DFT results

With HSE, we obtain for GeTa2O6 [#15] an E_f of -2.54 eV atom⁻¹.
Calculations on KNaSe [#62] with HSE yield a calculated smallest direct band-gap energy Eg,dir of 3.11 eV.
Calculations on Sc2MgHf [#25] with GGA-PBEsol yield a volume of 22.4 Å3/atom.
With r2SCAN+U, we obtain for Sr2MoO4 [Cmce] a volume of 14.5 Å3/atom.
Calculations on Ti2ReRu [#225] with r²SCAN yield a theoretical density of 10.82 g/cm^3, a formation energy with respect to competing phases of 42 meV/atom, a cohesion energy of 6.42 eV atom⁻¹ and a DOS at EF of 0.80 per eV per atom.
Calculations on Ag8CoSn3Te4S8 [#42] with r2SCAN+rVV10 yield a shear modulus of 11 GPa and a tensile modulus of 30 GPa.
With r²SCAN, we obtain for Cl_i in V3SiC2 [#194] a single-atom chlorine binding energy in the host of -3.55 eV, a relaxation volume of one Cl interstitial of 21.9 Å3 and a net cell magnetic moment change ΔM for one added Cl atom of 5.36 Bohr magnetons.
Calculations on BaBi2O5 [#63] with r²SCAN yield a theoretical density of 7.44 g/cm^3, a formation energy with respect to competing phases of 78 meV/atom, a cohesion energy of 4.16 eV atom⁻¹ and a DOS at EF of 0.06 per eV per atom.
With r²SCAN, we obtain for SrCa2WN4 [#61] an E_f of -1.25 eV atom⁻¹.
Calculations on SrCaZn [#129] with r²SCAN yield a magnetic moment of 0.00 Bohr magnetons per atom.
With r2SCAN+rVV10, we obtain for a (1 -2 0)-oriented surface of Ca35AuN12Te18 [#1] a specific surface energy of 0.77 J m-2.
Calculations on Cu2ZnSnTe2Se2 [P1] with r2SCAN+rVV10 yield an incompressibility of 60 GPa.
With r²SCAN, we obtain for tetragonal LaVO4 [I41/amd] an E_f of -3.29 eV atom⁻¹.
With r²SCAN, we obtain for Mg36MoIr17 [#123] a theoretical density of 7.82 g/cm^3, a formation energy with respect to competing phases of 59 meV/atom, a cohesion energy of 3.79 eV atom⁻¹ and a DOS at EF of 0.32 per eV per atom.
With a calculation of effective masses (r2SCAN on HSE06's structure, without spin-orbit coupling), we obtain for Nd2SiS5 [#14] a splitting between the spin-up and spin-down conduction band minima of 0.00 eV, an interband spacing to the next-higher band at the electron band edge of 0.06 eV, a minimum splitting between the top two valence bands near the VBM of 0.00 eV, a hole effective mass in the lightest direction of 1.00 m0, a highest hole effective mass in any crystal direction of 4.72 m0 and an abs(Ev↑ − Ev↓) of 0.00 eV.
With the study of doping limits (r2SCAN+rVV10, against HSE06's band edges), we obtain for BaCu2SnSe4 [#40] an n-type doping limit below the CBM of 0.507 eV and a lowest Fermi level attainable by p-type doping, referenced to the VBM of 0.20 eV.
Calculations on Fe4Al3Si [#12] with r²SCAN yield a theoretical density of 5.92 g/cm^3, a formation energy with respect to competing phases of 53 meV/atom, a cohesion energy of 4.47 eV atom⁻¹ and a DOS at EF of 0.29 per eV per atom.
Calculations on SnVO4 [#109] with r2SCAN+U+rVV10 yield a calculated smallest direct band-gap energy Eg,dir of 1.23 eV.
With r2SCANh, we obtain for ordered ZnHf0.125Ti0.875N2 [#1] a calculated bandgap of 3.47 eV.
Calculations on LiBi3S5 [C2/m] with r²SCAN yield an E_f of -0.62 eV atom⁻¹.
Calculations on Sr2ZnSi3 [#69] with r²SCAN yield a shear modulus of 48 GPa and a tensile modulus of 115 GPa.
With r²SCAN, we obtain for neutral Vac_Cu in CuGeAsSe [#31] (Cu-rich) a formation energy E_f of 0.34 eV.
With r²SCAN, we obtain for TcIr2 [Cmcm] a shear modulus of 200 GPa and a tensile modulus of 509 GPa.
Calculations on Na2Ca3Al2F14 [I213] with a learned potential, on slabs that it relaxed and DFT didn't yield an average surface energy of the equilibrium crystal shape from slabs relaxed with a machine-learned potential rather than DFT of 0.70 J m-2, a percentage area of the dominant form in the equilibrium habit, from slabs optimised with a machine-learned interatomic potential and not DFT of 52 %, a flatness of the equilibrium crystal shape from slabs relaxed with a machine-learning potential rather than DFT of 1, an elongation of the Wulff construction from slabs optimized with a machine learning interatomic potential but not with DFT of 1 and a Wulff particle sphericity Ψ (surface slabs relaxed by a machine-learning force field, not DFT) of 0.97.